Simulation summary

Within evGW0@PBEsol, AlGaN2 [Pmmn] (-3% (100) biaxial strain, out-of-plane dimension fixed) is found to have a computed energy band gap of 4.1 eV.
Sr2Fe2OS2H2 [I4/mmm] (on the lattice of Sr2Fe2OS2F2) was studied in hybrid DFT (HSE06) (remark: doubtful), where its computed energy band gap equals 1.8 eV.
Fr4ClBr3 [Pm-3m] was studied in DFT (LDA), where its computed energy band gap equals 3.5 eV.
BaO8P2Si [C2/m] (at a pressure of 6 GPa) was studied in DD-r2SCANH, where its computed energy band gap equals 9.8 eV.